- amorphous In-Zn oxide (In:Zn = 1:5), Zn atom (with a share of the trapped electrons; neighbours O at 1.91, 1.96 and 2.37 Å; nearest metal Zn at 2.43 Å; 1.7 Å from the defect) at an O vacancy (charge 0; the missing O was bonded to 4 Zn; nearest metals Zn at 1.6 Å, Zn at 1.7 Å, Zn at 1.8 Å, Zn at 2.5 Å and In at 3.0 Å): LAK on r2SCAN geometries (remark: such values missed their lab check; a learned potential made the glass; it may ionize in a larger cell) ⁶⁷Zn quadrupolar coupling constant C_Q 33.8 MHz, quadrupolar asymmetry parameter η_Q 0.33
- amorphous Ga-Zn oxide (Ga:Zn = 2:1), Zn atom (with a share of the trapped electrons; neighbours O at 1.99, 2.10 and 2.35 Å; nearest metal Ga at 2.37 Å; 3.24 Å from the defect) at an O vacancy holding one H (charge -1; as H on metal; the missing O was bonded to 2 Ga and 2 Zn; nearest metals Ga at 1.6 Å, Ga at 2.1 Å, Zn at 2.4 Å, Zn at 3.3 Å and Zn at 3.4 Å): DFT-r2SCAN (remark: such values missed their lab check; a learned potential made the glass; metals trap two of the electrons; includes a lasting rearrangement of the glass) ⁶⁷Zn quadrupolar coupling constant C_Q -30.5 MHz, quadrupolar asymmetry parameter η_Q 0.79
- amorphous In-Zn oxide (In:Zn = 1:2), Zn atom (bonded to 4 O; 3.86 Å from the defect) at an O vacancy (charge 0; the missing O was bonded to 3 Zn; nearest metals Zn at 1.5 Å, Zn at 1.7 Å, Zn at 1.7 Å, Zn at 2.9 Å and Zn at 3.2 Å): DFT-r2SCAN (remark: such values missed their lab check; a learned potential made the glass) ⁶⁷Zn quadrupolar coupling constant C_Q 15.6 MHz, quadrupolar asymmetry parameter η_Q 0.78
- amorphous Ga-Zn oxide (Ga:Zn = 1:5), Zn atom (bonded to 4 O; 3.84 Å from the defect) at interstitial H (charge -1; as a hydroxyl; nearest metals Zn at 2.4 Å, Zn at 2.5 Å, Zn at 2.5 Å, Zn at 2.8 Å and Zn at 3.1 Å): HSE06 on r2SCAN geometries (remark: such values missed their lab check; a learned potential made the glass; it may ionize in a larger cell; metals trap two of the electrons, and in HSE06 such forms are almost never as stable as charge +1) ⁶⁷Zn quadrupolar coupling constant C_Q 31.6 MHz
- amorphous Ga-Zn oxide (Ga:Zn = 1:1), Zn atom (bonded to 5 O at 1.99 to 2.16 Å), defect-free, quenched sample 7: r2SCAN with semicore states (remark: such values missed their lab check; a learned potential made the glass) ⁶⁷Zn quadrupolar coupling constant C_Q -7.6 MHz
- amorphous In-Zn-O with In:Zn = 1:3, Zn atom (bonded to 4 O; 2.40 Å from the defect) at interstitial H (charge +1; as a hydroxyl; nearest metals Zn at 2.3 Å, Zn at 2.4 Å, Zn at 2.5 Å, Zn at 2.8 Å and In at 3.3 Å): HSE06 on r2SCAN geometries (remark: such values missed their lab check; a learned potential made the glass; includes a lasting rearrangement of the glass) ⁶⁷Zn quadrupolar coupling constant C_Q -21.5 MHz
- amorphous In-Ga-Zn oxide (In:Ga:Zn = 1:3:6), Zn atom (neighbours O at 1.91, 1.96, 1.98 and 1.99 Å; nearest metal Zn at 2.71 Å; 2.54 Å from the defect) at interstitial H (charge +1; as a hydroxyl; nearest metals Zn at 2.5 Å, Zn at 2.5 Å, Zn at 2.6 Å, Ga at 3.1 Å and In at 3.6 Å): HSE06 on r2SCAN geometries (remark: such values missed their lab check; a learned potential made the glass; includes a lasting rearrangement of the glass) ⁶⁷Zn quadrupolar coupling constant C_Q 32.3 MHz, quadrupolar asymmetry parameter η_Q 0.29
- amorphous Ga-Zn-O with Ga:Zn = 1:2, Zn atom (neighbours O at 1.92, 1.95 and 2.06 Å; H at 1.59 Å; nearest metal Zn at 2.82 Å; 1.59 Å from the defect) at interstitial H (charge -1; as H on metal; nearest metals Zn at 1.6 Å, Zn at 1.7 Å, Ga at 2.5 Å, Zn at 2.9 Å and Zn at 2.9 Å): DFT-r2SCAN (remark: such values missed their lab check; a learned potential made the glass; usually not the lowest form at this charge; includes a lasting rearrangement of the glass) ⁶⁷Zn quadrupolar coupling constant C_Q -21.0 MHz, quadrupolar asymmetry parameter η_Q 0.48